## hydroxylated α-cristobalite SiO2(101) (single silanols, 4.9 OH/nm²), band of the bend of OH bonded to Si (mixed with the bend of OH bonded to Ge; the higher in wavenumber of 2 such; one mode per cell) at the reacting site before the step Ge-O-H* + HfCl4 → Ge-O-HfCl3* + HCl (earlier: GeCl4 binds at O-H and loses Cl as HCl, then H2O replaces the grafted group's Cl with OH, releasing HCl (three times)), 1.6 nm² cell
rev-vdW-DF2 results
remark: such values missed their lab check in r2SCAN+rVV10
harm. freq.: 1040 cm^-1

## free-standing HfO2 slab (parent phase: antipolar orthorhombic Pbca, orientation: (210), cation layers: 3), indexed on a 10.0 × 5.2 × 5.0 Å cell, bare
r²SCAN on r²SCAN+rVV10 geometries results
remark: not checked against measurements; it may have no barrier to the lower form; only metastable
absolute difference in E_vac between the top and bottom surfaces: 0.27 eV